We ran PBEsol on ZrAl2 (P6/mmm) and found that its density of states within about 0.2 eV of the Fermi level is 0.399 states/eV per atom and its mean Fermi velocity is 6.203 10⁵ m/s.

When trigonal InAl3P3Bi (P3m1) (external pressure of 4.5 GPa) is calculated with r²SCAN+D3(BJ), the density of states within about 0.2 eV of the Fermi level is 0.075 states/eV per atom.

When ThCr2Si2-type BaRh2As2 (I4/mmm) is calculated with rSCAN, the density of states within about 0.2 eV of the Fermi level is 0.664 states/eV per atom.

We ran HSE06 on trigonal CaScLi2Ga2 intermetallic (P-3m1) ((0001) in-plane biaxial strain of +1.5%) and found that its density of states within about 0.2 eV of the Fermi level is 0.462 states/eV per atom, its energy relative to the unstrained cell is 3.605 meV/atom and its mean in-plane stress, positive in tension is 1.768 GPa.